mBEEF run on rhombohedral ordered Cd₀.₂Hg₀.₄Zn₀.₄Te (R3m, no. 160), (0 1 0) facet, slab thickness = 6.7 Å finished: calculated lowest direct bandgap = 1.382 eV
HSE run on L21 NbRu₂Al, Au_Al defect, 1-in-8 replacement finished: electronic DOS in a window of about ±0.4 eV centered on the Fermi energy = 0.271 states/eV per atom
HSE06+D3(BJ) run on monoclinic ordered Sn₀.₅Ge₀.₅S₀.₅Se₁.₅ (C2/m, no. 12), Sn_S⁰ defect, relative to the pure elements, supercell of 24 atoms (remark: doubtful: it includes the strain energy of another functional's geometry) finished: defect formation energy = 1.30 eV
TM run on Ti2FeIr2CuAl2 (P-4m2) finished: electronic DOS in a window of about ±0.4 eV centered on the Fermi energy = 0.459 states/eV per atom
optB88-vdW run on hexagonal TaWGe (P6̄2m, no. 189), (101̄0) facet, slab thickness = 18.3 Å finished: electronic DOS in a window of about ±0.2 eV centered on the Fermi energy = 0.488 states/eV per atom
r²SCAN run on tetragonal CaIr₂SiGe (I4mm, no. 107), Si_Ge⁰ defect, relative to the pure elements, supercell of 25 atoms finished: defect formation energy = -0.63 eV
r2SCAN+rVV10 run on beta-Ge₃N₄ (P6₃/m, no. 176), Se_Ge defect, 1-in-18 replacement finished: ΔE_sub = 5.61 eV
r²SCAN run on La3NiIn3Ge2 (P-62m), (10-10) surface, 6.5 Å film finished: electronic DOS in a window of about ±0.2 eV centered on the Fermi energy = 0.475 states/eV per atom
LDA (VWN) run on Fe3Al (Fm-3m), Ag substituting for Fe (next to 8 Fe), 1 in 24 (remark: doubtful) finished: net spin magnetisation per cell = 45.35 μ_B
r²SCAN run on cubic MgO (Fm3̄m, no. 225), Sn_Mg defect, 1-in-16 replacement finished: length of lattice vector a = 4.278 Å, average nearest-neighbor distance at the 6-coordinate dopant site = 2.313 Å, ΔV_atom/V_atom = 6.105 %
GGA-PBEsol run on trigonal ordered In₀.₅Al₁.₅NP (P3m1, no. 156), (112̄0) facet, slab thickness = 7.0 Å finished: electron affinity (EA) = 4.15 eV
GGA-PBEsol run on TbRuGa3 (Pm-3m), neutral Tb-on-Ru antisite, 30-atom cell, from the pure elements finished: defect formation energy = 2.76 eV
r²SCAN run on 3R-LaCuO₂, Cd_Cu defect, x_Cd = 12.5% finished: net spin magnetisation per cell = 1 μ_B, largest single-site spin moment (m_max) = 0.146 μ_B
MACE-MPA-0 (machine-learned potential) run on monoclinic Cs₂KCr₃Te₆ (C2/m, no. 12) finished: V/N = 32.6 Å^3/atom
r²SCAN run on monoclinic Ta₂WGe₃Si₃ (C2, no. 5), V_Ta⁰ defect, relative to the pure elements, supercell of 27 atoms finished: defect formation energy = 2.47 eV
HSE run on ZrIn₂, (001) film, approx. thickness 14 Å, Sn instead of the outermost In finished: E_vac − E_F = 3.78 eV
rVV10 run on monoclinic HgPtCl₆ (C2/m, no. 12), sheet, 2 monolayers finished: electron affinity (EA) = 5.76 eV
mBEEF run on monoclinic PdAu₂Zn₆ (C2/m, no. 12) finished: electronic DOS in a window of about ±0.2 eV centered on the Fermi energy = 0.195 states/eV per atom
r²SCAN run on Na2TlInS4 (P2/m), Cd substituting for Tl, 1 in 4 finished: net spin magnetisation per cell = 1 μ_B, largest single-site spin moment (m_max) = 0.096 μ_B
vdW-DF2 run on rhombohedral MgSc₂Pd₄Sn (R3̄m, no. 166), (112̄0) facet, slab thickness = 6.8 Å finished: E_vac − E_F = 4.33 eV
HSE run on monoclinic ordered PtSe₁.₅Te₀.₅ (P2/m, no. 10), Br_Te defect, 1-in-4 replacement (remark: doubtful: it includes the strain energy of another functional's geometry) finished: ΔE_sub = 0.82 eV
BEEF-vdW run on MoOCl3 (C2), neutral Cl vacancy (site 1 of 3), 30-atom cell, from the pure elements (remark: doubtful: it includes the strain energy of another functional's geometry) finished: defect formation energy = 2.53 eV
LDA run on tetragonal CaTaGe (P4/nmm, no. 129), (1 0 1) facet, slab thickness = 3.6 Å (remark: doubtful: it includes the strain energy of another functional's geometry) finished: surface formation energy = 1.78 J/m^2
rMS-RPBEl run on tetragonal ordered Hf₁.₅Zr₀.₅Rh (P4mm, no. 99), Nb_Zr defect, 1-in-4 replacement finished: electronic DOS in a window of about ±0.4 eV centered on the Fermi energy = 0.723 states/eV per atom
HISS run on tetragonal ordered Rb₀.₅Li₀.₅Br (P4/nmm, no. 129) finished: calculated band gap = 5.47 eV
r²SCAN run on cubic Bi₂Pd (Pa3̄, no. 205), Pd_Bi⁰ defect, in the bismuth-rich limit, using a cell of 24 atoms finished: defect formation energy = 1.50 eV
M06-SX run on orthorhombic BaSn₂O₃ (Pnna, no. 52), Snᵢ⁰ defect, 24-atom supercell finished: calculated largest gap near E_F = 1.190 eV, calculated energy gap between occupied and unoccupied states = 1.190 eV
r²SCAN run on ZrCuSiAs-type LaZnAsO, Cd_Zn defect, 1-in-8 replacement finished: ΔE_sub = 0.40 eV
r2SCAN+rVV10 run on monoclinic Sr₃IrC₃P₂N (Pm, no. 6) finished: formation energy from the elements = -0.50 eV/atom
r²SCAN run on tetragonal VCo₉Al₂ (P4/mmm, no. 123), v_Al⁰ defect, 48-atom supercell (remark: doubtful) finished: electronic DOS in a window of about ±0.4 eV centered on the Fermi energy = 0.713 states/eV per atom, electron spin polarization in an energy window around E_F = -55.60 %, net spin magnetisation per cell = 45.61 μ_B, largest single-site spin moment (m_max) = 1.634 μ_B
HSE run on cubic MgScIrNi (F4̄3m, no. 216), Au_Ir defect, 1-in-8 replacement (remark: doubtful: it includes the strain energy of another functional's geometry) finished: ΔE_sub = 0.55 eV
LDA run on monoclinic SrGeSe₃ (C2/m, no. 12), (0 0 1) facet, slab thickness = 9.4 Å finished: calculated lowest direct bandgap = 1.721 eV